Compound  Case  Method  Remark  Segregation energy from its most stable site in bulk Rh (negative if bound) (most stable site) [eV]
S at the Σ11 (113)[1-10] symmetric tilt grain boundary in fcc Rh  1.19 solute atoms per nm²  DFT (r2SCAN)  this method missed its lab check  -0.64